Q: What does PET-MAD-S 1.6 (machine-learned potential) give for Zn₆AlBi (R3̄m)?
A: The volume per atom is 17.8 Å3/atom.